Calculated properties

Formula  Method  Remark  Distance to the nearest Pd atom (at the step's foot) [Å]  Bader charge (at the step's foot) [e]  Magnitude of its Hirshfeld spin moment (at the step's foot) [μB]
a single Cr adatom at a B step (with a triangular microfacet) of Pd(111)  DFT-PBEsol  the adatom is metastable, as it's lower once it enters or rearranges the surface  2.41  0.83  3.38